First-principles data

[HSE06-D3//r2SCAN+rVV10] Cr(CO)6 adsorbed on α-cristobalite SiO2(101) with 4.9 single silanols per nm², coverage 0.61 per nm², intact (remark: the same calculation in r2SCAN+rVV10 missed its lab check): adsorbate binding energy E_b (more negative = stronger binding) = -0.59 eV
[CCSD(T)//ωB97X-D3(BJ)] gas-phase electron-impact dissociative ionization Ag(N₂) + e⁻ → Ag⁺ + N₂ + 2e⁻ (remark: not checked against measurements): thermochemical threshold E_th(0 K) = 7.56 eV
[BEEF-vdW on rescaled rev-vdW-DF2 geometries] Sn in place of one Al atom in the top plane of the Al-terminated Al3Ti(110) surface (remark: the same calculation in rev-vdW-DF2 missed its lab check on pure metals): impurity formation energy E_form for Sn in place of Al, relative to the elemental solids α-Sn and Al = -0.36 eV, seg. energy (ref. like site at depth 5.4 Å, negative favors this site) = -0.94 eV
[DD-RSH-CAM] 1T-hafnium disulphide, Sn_Hf defect: no-phonon line energy for hole trapping by the defect in charge state -1 = 1.72 eV, reorganisation energy λ for hole capture by a centre of charge -1 = 0.32 eV, average phonon energy ⟨ħω⟩ for hole trapping at a defect of charge -1 = 34 meV, S (Huang–Rhys, lower bound) for h⁺ capture at q = -1 = 9.4, ΔE_b (classical, nonradiative hole capture, q = -1) = 1.55 eV, vertical emission energy for radiative hole capture by the -1 state = 1.40 eV
[transition-state theory on rev-vdW-DF2//r2SCAN+rVV10] TiN(111), with a full layer of O in the places of the next N, and H on one O in three, reaction O-H* + HfCp(OMe)3 → O-Hf(C5H5)(OMe)2* + MeOH (with further changes of bonds; HfCp(OMe)3 = (cyclopentadienyl)trimethoxohafnium), 0.93 nm² cell, gas at 10 Pa (remark: this method missed its lab check on sticking probabilities; an upper limit; crowded by its periodic images; no saddle was found; other bonds change too): log10(net TOF / s⁻¹) at 150 °C, without competing reactions = 4.1, log10(net TOF / s⁻¹) at 250 °C, without competing reactions = 4.1, log10(net TOF / s⁻¹) at 350 °C, without competing reactions = 4.1, log10(net TOF / s⁻¹) at 450 °C, without competing reactions = 3.9
[r2SCAN+rVV10] a free-standing (10-10) film of 3 cation layers cut from wurtzite (P63mc) AlN, bare (remark: not checked against measurements; it may have no barrier to the lower form; only metastable): cation layer 1–2 spacing (surface layer = 1, avg. of both sides) = 2.601 Å
[r2SCAN+rVV10] otherwise bare Si(001)-(2×1) with one P atom immediately beneath the site, reaction SiH2* → SiH* + H* (decomposition of an adsorbed fragment; the group's H moves to a surface Si atom that is bonded to its site) bridging neighbouring atoms of two dimers in one row (Si and Si), 2.36 nm² cell (remark: not checked against measurements): reaction energy, E(products) − E(reactants) = 0.09 eV, ΔE to the best-site product found = -0.33 eV
[HSE06] wurtzite gallium(III) nitride [P6₃mc], Hᵢ–V_N complex, charge +1, spin 1/2, about Cs symmetry, nucleus: Ga with 4 N at 1.94 to 1.95 Å, 3.12 Å from the atom with the most spin, mean of 2 alike (remark: this charge is never the stable one; the isotropic part lacks core polarization): ⁶⁹Ga A-tensor eigenvalue of least magnitude = 46.1 MHz, intermediate-magnitude principal value of the ⁶⁹Ga hyperfine tensor = 46.6 MHz, ⁶⁹Ga A-tensor eigenvalue of largest magnitude = 54.8 MHz
[RPBE] C [Fd-3m], in shear on (001) along [100], other stresses relaxed (remark: past the first instability in r2SCAN): true stress in shear at 31.5% strain = 122.8 GPa, true stress in shear at 35% strain = 123.1 GPa, true stress in shear at 38.5% strain = 120.5 GPa
[one-shot HSE06 on r2SCAN+rVV10 orbitals and geometries] free-standing slab model of the anatase (I41/amd) TiO₂ (100) surface containing 8 cation layers, at -2% biaxial strain, bare (remark: this method missed its lab check; the k-mesh can miss a band edge): ionisation energy I from bulk E_v (mean of top and bottom faces) = 8.07 eV
[CCSD(T)//ωB97X-D3(BJ)] gaseous GaMe2(SMe), name: (methanethiolato)dimethylgallium (remark: not checked against measurements): vertical IE = 8.91 eV, adiabatic ionization potential = 8.47 eV, EA_adiab = 0.16 eV, E(neutral) − E(anion) at the anion's equilibrium geometry = 1.09 eV
[LC-ωPBE-D3(BJ)/SMD//B3LYP-D4] the aqueous cleavage of the Si-N bond of Si(NH2)3-NH2 (a cluster model of silicon nitride) by F⁻, 3 further explicit waters, etchant at 1 mol/L, associative path (remark: this method missed its lab check): complexation free energy at 25 °C (reactant complex minus separated reactants) = 28.0 kJ/mol, activation free energy from the separated reactants to the first transition state (Si–F bond formation) at 25 °C = 80.7 kJ/mol, Gibbs free energy of the first intermediate (adduct) relative to the separated reactants at 25 °C = 62.5 kJ/mol, ΔG(separated reactants → TS2) at 25 °C (H transfer) = 61.4 kJ/mol, second-intermediate free energy referenced to the free reactants (adduct, 25 °C) = 42.1 kJ/mol, ΔG‡ for Si-N bond cleavage via TS3 measured from the separated reactants at 25 °C = 70.2 kJ/mol
[r2SCAN+rVV10] initially clean NiAl(110) after adsorption of 4.3 I atoms per nm², 0.92 nm² cell (remark: from a provisional projection): pre-modification mean ICOHP of the back bonds to Al that survive, at surface Ni that becomes bonded to 1 added I = -1.56 eV, mean ICOHP of the intact Ni–Al back bonds after modification, for surface Ni bonded to 1 added I = -1.44 eV
[ωB97M(2)//PBE0-D3(BJ)] gas-phase reaction ReF3 → ReF2 + F: reaction enthalpy for bond cleavage at 298 K = 444.2 kJ/mol
[ωB97M-V//ωB97X-D3(BJ)] gas-phase dissociation AlMe(NCO)⁺ → Al(NCO)⁺ + CH3 (remark: not checked against measurements): reaction energy for dissociation at 0 K = 3.90 eV
[transition-state theory with Eckart tunneling on PW6B95-D3(BJ)//ωB97X-D3(BJ)] gas-phase abstraction reaction of H atoms with SiH₂Cl₂ to give SiHCl₂ and H₂: log₁₀[k_∞(100 °C)/(cm³ molec⁻¹ s⁻¹)] = -11.1, log₁₀[k_∞(200 °C)/(cm³ molec⁻¹ s⁻¹)] = -10.8, log₁₀[k_∞(300 °C)/(cm³ molec⁻¹ s⁻¹)] = -10.6, log₁₀[k_∞(400 °C)/(cm³ molec⁻¹ s⁻¹)] = -10.5